crystal & space group & case & theory & remark & result \\
\hline
Ru4PbSi3 (ruthenium lead silicide) & R3 & - & MACE-MPA-0 (machine-learned potential) & - & wavenumber of the lowest-lying optical phonon at the Brillouin zone centre (negative if imaginary) 108.2 cm⁻¹ \\
Hf2N2O & C2/c & -2% biaxial strain in the (001) plane & DFT-r2SCAN & - & average volume per atom 12.1 Å^3/atom \\
KNCO & R3m & - & DFT (LDA) & - & average volume per atom 17.8 Å^3/atom \\
Y3TiO6 (yttrium titanium oxide) & P-62m & +2.25% biaxial strain in the (0001) plane & DFT-HSE06 & - & magnetization M 0.09 μB/atom \\
Mn-Zn compound MnZn & Pm-3m & - & optB86b-vdW & - & magnetization M 1.40 μB/atom \\
KAgBr2 (potassium silver bromide) & P-3m1 & -0.75% biaxial strain in the (0001) plane & DFT-PBEsol & - & strain perpendicular to the (0001) plane 0.643 % \\
Al2PSb & R3m & at 8 GPa & DFT (LDA) & without LO-TO splitting & top zone-centre optical mode 470 cm⁻¹ \\
ordered Hf0.5Zr0.5O2 & P-4m2 & - & vdW-DF & without LO-TO splitting & top zone-centre optical mode 633 cm⁻¹ \\